{"formula": "Cr2Ti2O7", "sg": "#2", "xc": "HSE06, on the structure from r2SCAN+U, of the electrons alone, at long wavelengths", "optical refractive index": 2.306, "double refraction": 0.131}
{"formula": "Rb3Sc2AlF12", "sg": "#2", "xc": "r2SCAN, of the electrons alone, at long wavelengths", "optical refractive index": 1.427, "double refraction": 0.013}
{"formula": "Sr4La2Bi2Mg3NiTa4O24", "sg": "P-1", "xc": "HSE06, on the structure from r2SCAN, of the electrons alone, at long wavelengths", "optical refractive index": 2.062, "double refraction": 0.058}
{"formula": "Ba3Sc2O5F2", "sg": "#139", "xc": "HSE06, of the electrons alone, at long wavelengths", "optical refractive index": 1.850, "double refraction": 0.078}
{"formula": "Ba5Sr2O5(O2)2", "sg": "#139", "xc": "HSEsol, of the electrons alone, at long wavelengths", "optical refractive index": 1.883, "double refraction": 0.043}
{"formula": "Rb4TiO4", "sg": "#2", "xc": "r2SCANh, of the electrons alone, at long wavelengths", "optical refractive index": 1.653, "double refraction": 0.015}